DFT results

Compound & Space group & System & Theory & Remark & Result \\
\hline
Ge3Si6C & Cm & -3% uniaxial strain along [001] & DFT-r2SCAN & - & cell length a 12.43 Å; b 3.776 Å; unit cell dimension c 8.945 Å; crystal density 3.589 g cm⁻³; ⟨d$_{NN}$⟩ 2.199 Å; d$_{min}$(C–first shell) 1.986 Å \\
Ni$_2$CuGa & I4/mmm, No. 139 & - & DFT-PBEsol & - & elastic Debye temperature θ$_D$ 427.7 K \\
Ra2Fe4AsP3 & Amm2 & - & DFT-PBEsol & - & atomic volume 18 Å³ per atom \\
ordered Cs$_3$Au$_2$Br$_{0.5}$Cl$_{0.5}$ & I4/mmm, No. 139 & - & DFT-PBEsol & - & static ε$_r$ 9 \\
ZnGeO$_3$ ilmenite & - & - & DFT-HSE06 & - & calculated bandgap 4.4 eV \\
NbAuAl & P6$_3$/mmc, No. 194 & - & DFT-PBEsol & - & ΔE$_f$ -0.3 eV/atom \\
Co$_2$RhNi$_3$Mg$_6$ & Immm, No. 71 & under biaxial strain of -2% in the (001) plane & r2SCAN+SOC & - & calculated bandgap 0.0 eV \\
La$_2$YGe & P4/mmm, No. 123 & - & DFT-HSE06 & - & B$_0$ 47 GPa \\
In2Te & R-3m & - & HISS+SOC & - & atomic volume 32 Å³ per atom \\
AgGaGeSe$_4$ & I$\bar{4}$, No. 82 & - & PET-OMat-S (machine-learned potential) & - & B$_0$ 30 GPa \\
MnNiPdO6 & P312 & - & rVV10 & - & isotropic Poisson ratio (VRH) 0.259 \\
NaLaSn$_2$O$_6$ & R3, No. 146 & - & vdW-DF-C09 & - & calculated minimum direct band gap 2.226 eV \\
RbKS & F-43m & - & DFT-PBEsol & - & atomic volume 35 Å³ per atom \\
As4S3O & P1 & +3% biaxial strain in the (001) plane & DFT (LDA) & - & atomic volume 21 Å³ per atom \\
VCrIr$_3$Mn$_3$ & P$\bar{6}$m2, No. 187 & uniaxial strain ∥ [11$\bar{2}$0]: +1% & DFT-r2SCAN & - & min. optical phonon freq. at Γ (imag. as negative) -61.88 cm⁻¹ \\
HfPtSSe$_3$ & P3m1, No. 156 & - & optB88-vdW & - & atomic volume 23 Å³ per atom \\
half-Heusler ErPtBi & - & fixed ErPtSb cell & HSE12 & doubtful: the run may have ended in a false, metastable or unconverged electronic or spin state & DOS near E$_F$ (about ±0.2 eV) 1.903 states/eV per atom; spin polarisation in the vicinity of the Fermi level -98.87 %; maximum spin magnetic moment on a single atom 2.964 Bohr magnetons \\
ordered IrAsTe$_{0.75}$Se$_{0.25}$ & R3, No. 146 & - & DFT-PBEsol & - & directionally averaged hole effective mass (harmonic mean) 0.339 mₑ; G$_{Hill}$ 97.46 GPa; polycrystalline Young's modulus (Hill) 243.4 GPa; highest phonon frequency at q = 0 for the cell used in the calculation 257.0 cm⁻¹; mixing enthalpy with respect to P213 IrAsTe and P213 IrAsSe 18.95 meV atom⁻¹; isotropic Poisson ratio (VRH) 0.249 \\
TiSi$_2$C$_3$ & I$\bar{4}$m2, No. 119 & - & MACE-MPA-0+D3(BJ) (machine-learned potential) & without LO-TO splitting & top zone-centre optical mode 676 cm⁻¹ \\
Ag$_7$Al & Fm$\bar{3}$m, No. 225 & - & EAM (force field) & - & G$_{Hill}$ 30.27 GPa; polycrystalline Young's modulus (Hill) 82.41 GPa; C$_{11}$ 121.0 GPa; C$_{12}$ 87.87 GPa; C$_{44}$ 45.30 GPa; isotropic Poisson ratio (VRH) 0.361 \\
wurtzite MgSe & P63mc & - & PET-OMat-S (machine-learned potential) & - & atomic volume 27 Å³ per atom \\
Hf$_2$RhCu$_3$ & P4mm, No. 99 & at a pressure of 4 GPa & DFT-r2SCAN & - & atomic volume 15 Å³ per atom \\
IrPtAl$_2$ & Fm$\bar{3}$m, No. 225 & - & DFT-PBEsol & doubtful: the cell is unstable against strain in DFT & C$_{11}$ 143.8 GPa; C$_{12}$ 258.8 GPa; C$_{44}$ 109.0 GPa \\
Sc4NiIr3 & I4/mmm & - & DFT-PBEsol & - & DOS near E$_F$ (about ±0.2 eV) 0.422 states/eV per atom; G$_{Hill}$ 63.77 GPa; polycrystalline Young's modulus (Hill) 169.5 GPa; C$_{11}$ 251.3 GPa; C$_{12}$ 102.7 GPa; C$_{13}$ 142.0 GPa \\